Formula  Space group  Theory  Remark  Average volume per atom [Å³ per atom]
C4Cl6  C2/m, #12  r2SCAN+D3(BJ)  doubtful  25.5
FePt6Ag  I4/mmm  EAM (force field)  -  14.5